Simulation summary

the reaction IrF* → Ir* + F* on Ir(211) precovered with 16.4 B per nm², 1.09 nm² cell | r2SCAN+rVV10//rev-vdW-DF2 (remark: the same calculation in rev-vdW-DF2 missed its lab check on clean surfaces' barriers; the saddle has no imaginary mode on a rigid slab; the surface itself rearranges) | activation energy from the adsorbed reactant 0.80 eV | change in transition-state energy from the clean surface, with both energies relative to the gas -0.65 eV
gaseous POF3, name: phosphoryl fluoride | ωB97M-V//ωB97X-D3(BJ) (remark: not checked against measurements) | vertical ionisation energy (VIE) 13.32 eV | IE_ad 12.39 eV | adiabatic electron affinity (AEA) 0.14 eV | anion vertical electron detachment energy (VEDE) 3.17 eV
InGaZnO$_{4}$ with an amorphous structure, Zn atom (bonded to 5 O; 3.69 Å from the defect) at an O vacancy holding two H (charge +2; as one H on metal and a hydroxyl; the missing O was bonded to 3 In and 1 Ga; nearest metals In at 2.1 Å, In at 2.2 Å, Ga at 2.3 Å, In at 2.4 Å and Ga at 3.4 Å) | r2SCAN meta-GGA (remark: such values missed their lab check; a learned potential made the glass) | electric quadrupole interaction constant C_Q(⁶⁷Zn) -22.6 MHz | quadrupolar asymmetry parameter η$_{Q}$ 0.67
Si(100)(2×1) with 0.5 ML OH and 0.5 ML H paired on each dimer, with OH confined to one side of the row, Hf atom (bonded to 4 I, and to O of the surface) of intact adsorbed HfI4, adsorbate coverage of 0.85 per nm² | PBEsol ΔSCF on r2SCAN+rVV10 geometries (remark: not checked against measurements; less sure, as electrons probably drifted into a level that the hole pulls down; less sure for a transition metal in a compound) | Hf 4f7/2 CLS relative to Hf coordinated to 4 I in an isolated HfI$_{4}$ molecule -1.77 eV
amorphous indium gallium zinc oxide with an atomic ratio of In:Ga:Zn = 2:1:1, O atom (bonded to 3 In and 1 Ga; 3.51 Å from the defect) at interstitial H (charge -1; as a hydroxyl; nearest metals Ga at 2.5 Å, Ga at 2.6 Å, In at 2.8 Å, Ga at 3.1 Å and Ga at 3.1 Å) | HSE06 on r2SCAN geometries (remark: such values missed their lab check; a learned potential made the glass; it may ionize in a larger cell; metals trap two of the electrons, and in HSE06 such forms are almost never as stable as charge +1; includes a lasting rearrangement of the glass) | oxygen-17 quadrupolar coupling C_Q 3.39 MHz
hexagonal La2O3 [P-3m1], vacancy of O, charge -1, spin 1/2, on the O site with 6 La at a mean 2.73 Å, about C3v symmetry, nucleus: La with 7 O at 2.31 to 2.76 Å, 3.86 Å from the atom with the most spin, mean of 3 alike | HSE06 hybrid DFT (remark: this charge is never the stable one; the defect's images may have set the spin's place) | Voronoi spin population of the atom 0.005 electrons | N$_{d}$↑ − N$_{d}$↓ in the atom's PAW sphere 0.003 electrons | f-projected spin magnetization within the atom's PAW sphere 0.002 electrons
removal of CO from gaseous RuH(CO) to leave RuH | r2SCAN-D4//ωB97X-D3(BJ) (remark: not checked against measurements) | bond dissociation energy at 0 K 2.55 eV
unmodified anatase TiO$_{2}$(101), etch step *Ti + *OH + HF(g) → *Ti-F + H2O(g) (HF turning OH into H2O; once the site has reacted with 1 HF), in-plane supercell area: 1.16 nm2 | transition-state theory on HSE06-D3(BJ)//r2SCAN+rVV10 (remark: not checked against measurements; the barrier may be largely the molecule's release from another site; the products lie above the transition state) | lg(r/s⁻¹) per free surface site at 600 °C, starting from the gas at a pressure of 1 Torr 4.2 | log10 of the rate constant (s⁻¹) from the adsorbed state at 25 °C 7.0 | log10 of the rate constant (s⁻¹) from the adsorbed state at 250 °C 9.6 | log10 of the rate constant (s⁻¹) from the adsorbed state at 600 °C 11.0
SiBCN (amorphous, 8 at% H, model formula Si$_{28}$B$_{24}$N$_{54}$C$_{8}$H$_{10}$), reaction B-N + HF → B-F + H-N of one molecule with one B-N bond, at one 1.45 Å bond picked for a low transition state and for a low product, with the attacked B bonded to 3 N, and the leaving N to 1 H and 2 B at angles of 104° and 118° to the bond | r2SCAN+rVV10 (remark: not checked against measurements; the glass is a bond-switching model; this glass's gap and easiest reactions may be those of defects) | energy of the pre-reaction complex relative to the gas-phase molecule and the bare glass -0.75 eV
monoclinic (P21/c) HfO2 with N on 3.12% of the anion sites and F on 3.12% of the anion sites, Hf$_{32}$O$_{60}$N$_{2}$F$_{2}$ cell at its equilibrium lattice parameters | DFT (PBEsol) (remark: not checked against measurements) | mean optical dielectric constant 4.98
HNMe2 adsorbed on fluorinated bixbyite Y2O3(111), with 3.1 bridging F per nm², molecularly adsorbed at 0.52 per nm² | rev-vdW-DF2//r2SCAN+rVV10 (remark: not checked against measurements) | adsorption energy, defined as E(adsorbate/surface) − E(surface) − E(free adsorbate) -1.15 eV
gaseous MoCl2(NCMe)2, name: bis(acetonitrile)dichloromolybdenum | binary-encounter-Bethe (BEB) theory on Hartree-Fock orbitals with an ωB97M-V threshold (remark: not checked against measurements; Hartree-Fock's electronic state may differ from DFT's) | maximum total ionisation cross section by electron impact 25.0 Å² | electron energy at the ionization cross section maximum 71 eV
the gas-phase reaction Al(MeCp) → Al + MeCp | PBE0-D3(BJ) (remark: not checked against measurements) | 298 K enthalpy of reaction 379.7 kJ mol⁻¹ | reaction entropy change, ΔS$_{r}$, at 298 K and 1 bar 148 J/(mol K)
amorphous indium gallium zinc oxide with an atomic ratio of In:Ga:Zn = 1:1:2, O atom (bonded to 2 In and 1 Zn; 3.12 Å from the defect) at an O vacancy holding two H (charge +2; as one H on metal and a hydroxyl; the missing O was bonded to 2 In and 2 Zn; nearest metals Zn at 1.8 Å, In at 2.1 Å, In at 2.4 Å, Zn at 3.0 Å and Ga at 3.4 Å) | HSE06 on r2SCAN geometries (remark: such values missed their lab check; a learned potential made the glass) | oxygen-17 quadrupolar coupling C_Q 5.88 MHz
Si–N bond cleavage by H2O in the hydrogen-rich nitride or polysilazane cluster model SiH$_{3}$-NHSiH$_{3}$ in aqueous solution, associative pathway in pure water, 3 extra explicit H2O | ωB97M-V/C-PCM//B3LYP-D4 (remark: this method missed its lab check; ωB97M-V's Si-N barriers are far below those from measured etch rates) | free energy of activation ΔG$_{act}$ (25 °C, max. rise from reactants or any prior minimum) 102.5 kJ mol⁻¹ | log10 of the per-bond transition state theory rate in s⁻¹ at 25 °C in pure H2O -5.2
O-site F in amorphous In-Ga mixed oxide ([In]:[Ga] = 3:1), O site with d(O–Ga) = 1.82 Å and d(O–In) = 2.23, 2.24 Å in the defect-free cell | HSE06 hybrid DFT (remark: a learned potential made the glass; not checked against measurements; one site in one model) | (+1/-1) defect level below the bottom of the conduction band -1.49 eV
clean (01$\bar{1}$2)-oriented α-Fe$_{2}$O$_{3}$ slab, reaction Fe(acac)3* + 3 H* (on O) → Fe vacancy holding 3 H + Fe(acac)3(g) at a top Fe atom (originally bonded to 5 O), in-plane supercell area: 1.35 nm2 | rev-vdW-DF2//r2SCAN+rVV10 (remark: not checked against measurements; a state may be metastable; another spin state is close in energy; crowded by its periodic images) | energy to desorb the etch product 2.32 eV
BCl$_{2}$⁻ + NSi$_{2}$H$_{6}$ channel of dissociative attachment to BCl$_{2}$(NSi$_{2}$H$_{6}$) in the gas phase | B2GP-PLYP-D3(BJ)//ωB97X-D3(BJ) (remark: not checked against measurements) | thermochemical threshold at 0 K 4.63 eV
amorphous Ga-Zn mixed oxide with a molar Ga-to-Zn ratio of 1:5, Zn atom (bonded to 4 O at 1.94 to 2.01 Å), quenched, defect-free, sample ID 1 | r2SCAN with semicore states (remark: such values missed their lab check; a learned potential made the glass) | electric quadrupole interaction constant C_Q(⁶⁷Zn) 22.3 MHz
barium-doped HfO$_{2}$ in the polar Pca2_1 phase, Ba on 3.12% of cation sites with compensating V_O on 1.56% of O sites, cell and ions relaxed to zero stress, single Hf$_{31}$BaO$_{63}$ SQS cell, single-domain state, 1 along the long axis, 3 along P measured from the fluorite phase | HSE06 hybrid DFT (remark: not checked against measurements) | piezoelectric strain coefficient d$_{33}$ -1.6 pm/V | piezoelectric strain coefficient d$_{31}$ -4.2 pm/V | piezoelectric strain coefficient d$_{32}$ -2.2 pm/V | piezoelectric strain coefficient d$_{15}$ -4.3 pm/V | piezoelectric strain coefficient d$_{24}$ 4.7 pm/V | d33,f piezo coefficient of a clamped thin film (c-axis direction) -3.40 pm/V
β-Si3N4(0001) with 6.0 OH and 6.0 NH per nm², ordered monolayer of the silanetriol C8H20O3Si (O-H* + R-Si(OH)3 → O-Si(OH)2R* + H2O, R = octyl), 2 molecules per nm², 1 per cell | r2SCAN+rVV10 on rev-vdW-DF2 geometries (remark: this kind of calculation missed its lab check; such changes were mostly too negative; the silanes aren't cross-linked) | coating-induced vacuum level shift without band bending -0.81 eV
clean, distorted cubic TaN(100) surface, C atom (bonded to 3 H and Al) of intact adsorbed AlMe3, adsorbate coverage of 0.65 per nm² | r2SCAN ΔSCF on r2SCAN+rVV10 geometries (remark: not checked against measurements; the thin slab distorts; the surface is metastable, as it has a lower form; the slab is probably too thin, so it may be 0.4 eV off) | C 1s CLS (reference: C bonded to 3 H and Al in TMAl gas, WF of the adsorbate-free surface added) -1.86 eV | initial-state part of the C 1s shift (relative to C bonded to 3 H and Al in gaseous AlMe3, after adding the adsorbate-free surface's work function) 0.28 eV | final-state (screening) part of the C 1s shift (relative to C bonded to 3 H and Al in gaseous AlMe3, after adding the adsorbate-free surface's work function) -2.14 eV
trisilylamine adsorbed on a free sheet of graphene, molecularly adsorbed at 0.77 per nm² | r2SCAN+rVV10 | minimum nonbonded Si(ads)···C(surf) distance 3.55 Å
GaP(110) surface without adsorbates, recoil ejection of P from the surface, P sitting 0.01 Å below the top atom, 3-fold coordinated to substrate Ga, kicked straight out along the normal, lateral cell area 1.25 nm², 0 K | r2SCAN molecular dynamics (remark: not checked against measurements) | minimum recoil kinetic energy needed to escape the surface 7.73 eV | threshold recoil energy / frozen-atom removal energy 1.24
amorphous indium gallium zinc oxide with an atomic ratio of In:Ga:Zn = 1:3:6, Ga atom (with a share of the trapped electrons; neighbours O at 1.85, 1.94 and 1.97 Å; nearest metal Ga at 2.58 Å; 1.32 Å from the defect) at an O vacancy (charge 0; the missing O was bonded to 2 Ga and 1 Zn; nearest metals Ga at 1.3 Å, Ga at 1.3 Å, Zn at 3.0 Å, Zn at 3.0 Å and Zn at 3.5 Å) | r2SCAN meta-GGA (remark: such values missed their lab check; a learned potential made the glass; includes a lasting rearrangement of the glass; the sign means little, as η is near 1) | NQCC C_Q for Ga-71 21.9 MHz | quadrupolar asymmetry parameter η$_{Q}$ 0.97
hydroxylated monoclinic ZrO2(-111), with 4.5 bridging OH per nm², reaction HfCp2Cl2 → Hf(C5H5)2Cl* + Cl* (HfCp2Cl2 = dichlorobis(cyclopentadienyl)hafnium), 1.33 nm² cell, gas at 10 Pa | transition-state theory on ωB97M-V//r2SCAN+rVV10 (remark: r2SCAN+rVV10 missed its lab check on sticking probabilities) | log10(k$_{rev}$/s⁻¹) at 250 °C 8.9
Ti in place of Zr at the 180° domain wall on (010) in polar orthorhombic (Pca21) ZrO2, with the tetragonal pattern kept and the polar layers in register, charge 0, defect at (0, 0, 0) of the non-polar parent's cell, one defect per 54 Å² of wall | r2SCAN+rVV10 | minimum Ti bond length at the lowest-energy domain-wall site 1.87 Å | AIM charge of Ti (Bader partitioning) at its optimal site at the domain wall 2.36 e | shortest Ti bond length in the preferred domain 1.86 Å | Bader charge on Ti in the energetically favored domain 2.36 e
PdP2 [C2/c] | r2SCAN+rVV10//rev-vdW-DF2 (remark: on a k-mesh that can miss the band edges) | calculated bandgap energy 0.57 eV [lab value: band gap = 0.65 eV]
rhombohedral Ni$_{3}$S$_{2}$, r2SCAN-optimized geometry | LAK | Sharvin conductance per unit area through the (0001) plane 0.401 ×10¹⁵ S/m² | Sharvin conductance per unit area through the (10$\bar{1}$0) plane 0.424 ×10¹⁵ S/m² | Sharvin conductance per unit area through the (11$\bar{2}$0) plane 0.424 ×10¹⁵ S/m² | Sharvin conductance per unit area through the (10$\bar{1}$1) plane 0.435 ×10¹⁵ S/m²
LiNbO$_{3}$ [R3c, rhombohedral], isostructural with LiNbO$_{3}$, stretched biaxially to equal strains in the (0001) plane, thickness free to change | r2SCAN meta-GGA | strain energy at 0.8% biaxial strain 0.8 meV/atom | strain energy at 2% biaxial strain 5.2 meV/atom | strain energy at 4% biaxial strain 20.5 meV/atom
amorphous indium gallium zinc oxide with an atomic ratio of In:Ga:Zn = 2:1:3, O atom (bonded to 4 In; 2.52 Å from the defect) at an O vacancy (charge 0; the missing O was bonded to 2 In, 1 Ga and 1 Zn; nearest metals Ga at 1.7 Å, In at 2.1 Å, In at 2.4 Å, Zn at 2.7 Å and Zn at 2.9 Å) | r2SCAN meta-GGA (remark: not checked against measurements; a learned potential made the glass; it may ionize in a larger cell; with the core hole its sign may differ) | initial-state ΔBE(O 1s) vs. the O mean in the defect-free film -0.15 eV | initial-state O 1s core-level shift (CLS) from the same atom's binding energy in the pristine structure 0.33 eV
asymmetric 46.4° grain boundary (12 -11 5)/(16 -3 -5) (Σ29) in bcc W | r2SCAN + Landauer transport (remark: this method missed its lab check) | area-specific resistance 1.55 fΩ m² | mean probability of electron backscattering into the (12 $\bar{1}$1 5) grain for incidence from that grain 55.5 % | mean probability of electron backscattering into the (16 $\bar{3}$ $\bar{5}$) grain for incidence from that grain 57.5 % | Landauer conductance divided by cross-sectional area 0.3656 ×10¹⁵ S/m²